| crystal | space group | case | measured | method | remark | result |
|---|---|---|---|---|---|---|
| Ca1 Na1 Ni2 O4 | No. 10 | - | - | r²SCAN | - | formation energy -1.73 eV per atom |
| O8 P1 Sm2 V1 | No. 119 | - | - | r²SCAN | 4f moments left out | net magnetization 0.00 Bohr magnetons per atom |
| Ge3Se2Br2 | P21 | start: r²SCAN | - | GW (G₀W₀@r²SCAN) | - | computed energy band gap 1.63 eV |
| Ga1 I1 Te1 | No. 58 | - | - | optB86b-vdW | - | net magnetization 0.00 Bohr magnetons per atom |
| F6 Hf1 Zn1 | No. 12 | - | - | r²SCAN | - | net magnetization 0.00 Bohr magnetons per atom |
| TlCaBr3 | Cmcm | - | - | HSE06 | - | computed energy band gap 4.52 eV |
| O4 Sn3 | No. 62 | - | - | r²SCAN | - | crystallographic density D_x 4.85 g/cm3; cohesive energy per atom 4.59 eV per atom |
| Cs2 Hg3 S8 Sn2 | No. 2 | - | - | r²SCAN+rVV10 | - | volume 29.0 A^3/atom |
| Ca1 Mg2 Pt2 | No. 139 | - | - | r²SCAN | - | solar absorptance α_s (flat surface) 41 %; negative of the ratio of the real to the imaginary part of the permittivity at 633 nm 0.00; reflectivity R(λ = 633 nm) 46 %; visible light transmittance of a film 10 nm thick 28 %; reflectance difference between polarizations at 633 nm 4 points; second-highest principal plasma energy divided by the highest 0.63 |
| Si4 Th2 Zr3 | No. 14 | - | - | r²SCAN | - | bulk modulus B_0 121 GPa |
| Os1 P1 V1 | No. 62 | - | - | r²SCAN | - | formation energy -0.63 eV per atom |
| Cu1 Li2 P1 Si1 | No. 160 | - | - | PBE | - | computed energy band gap 0.00 eV |
| Pb1 Se1 | No. 63 | - | Pb1 Se1 (rocksalt, Fm-3m): smallest direct gap 0.29 eV (300 K) | HSE06 | - | computed E_g^dir 1.40 eV |
| Os1 Se1 Sn1 | No. 31 | - | - | r²SCAN+rVV10 | - | volume 19.6 A^3/atom |
| Ba2 Nb2 O7 | No. 36 | - | - | r²SCAN | - | crystallographic density D_x 5.77 g/cm3; E_compound − E_competing phases 10 meV per atom; cohesive energy per atom 6.52 eV per atom |
| ScOI | P4/nmm | - | - | HSE06+D3 | - | computed energy band gap 3.07 eV |
| P1 S1 Sn2 | No. 123 | - | - | r²SCAN | - | net magnetization 0.00 Bohr magnetons per atom |
| Au1 P1 Sn2 | No. 166 | - | - | r²SCAN+rVV10 | - | formation energy -0.09 eV per atom |
| Cu1 H1 Li1 Pd2 | No. 156 | - | - | r²SCAN | - | crystallographic density D_x 8.18 g/cm3; E_compound − E_competing phases 91 meV per atom; cohesive energy per atom 3.41 eV per atom; Fermi-level density of states 0.26 per eV per atom |
| Tc2C | P-3m1 | - | - | r²SCAN+rVV10 | - | net magnetization 0.00 Bohr magnetons per atom |
| Cu2SiSe3 | Imm2 | temperature: 600 | - | a constant relaxation time in r²SCAN with spin-orbit coupling | - | S (undoped, T = 600 K) -33 μV/K |
| cubic Ag3PO4 | - | - | formation enthalpy -1005 kJ/mol (298 K) | r²SCAN | - | formation energy -1.22 eV per atom |
| Ca3 H2 Sn1 | No. 63 | - | - | an independent-particle absorption spectrum (r²SCAN, shifted to G0W0's gap) | - | difference in optical absorption threshold between polarizations 0.11 eV; photovoltaic efficiency limit for an absorber thickness of 500 nm 15.4 %; linear absorption coefficient at a wavelength of 1064 nm 0.01 per μm; birefringence at 1064 nm 0.307; index of refraction n for 1064 nm light 3.52; computed energy of the absorption threshold above the fundamental gap 0.66 eV |
| Cs2MnVBr6 | Fm-3m | - | - | HSE06 | - | net magnetization 0.80 Bohr magnetons per atom |